{"compound": "Co2IrNi3Ga2", "space_group": "P-4m2", "system": "-0.75% biaxial strain in the (001) plane", "method": "DFT (r2SCAN)", "lattice parameter a [angstrom]": 3.655, "lattice constant c [angstrom]": 7.032, "density [g/cm3]": 11.06, "mean nearest-neighbour distance [angstrom]": 2.511, "smallest first-neighbour distance of cobalt [angstrom]": 2.516, "longest center-to-vertex distance in the Co coordination polyhedron [angstrom]": 2.585}
{"compound": "MnFe6", "space_group": "C2/m", "method": "DFT (PBEsol)", "remark": "not the ground state; doubtful", "lattice parameter a [angstrom]": 10.56, "b lattice parameter [angstrom]": 2.412, "lattice constant c [angstrom]": 5.927, "density [g/cm3]": 9.261, "mean nearest-neighbour distance [angstrom]": 2.409, "lattice angle β of the conventional cell [deg]": 112.1}
{"compound": "Ti5Ga2N3", "space_group": "R-3m", "method": "DFT (r2SCAN)", "lattice parameter a [angstrom]": 3.001, "lattice constant c [angstrom]": 47.12, "density [g/cm3]": 5.705, "mean nearest-neighbour distance [angstrom]": 2.220, "smallest first-neighbour distance of gallium [angstrom]": 2.763, "longest center-to-vertex distance in the Ga coordination polyhedron [angstrom]": 3.001}
{"compound": "Ba2MoO5", "space_group": "I4mm", "method": "hybrid DFT (HSE06)", "lattice parameter a [angstrom]": 6.170, "lattice constant c [angstrom]": 7.900, "density [g/cm3]": 4.975, "mean nearest-neighbour distance [angstrom]": 2.027}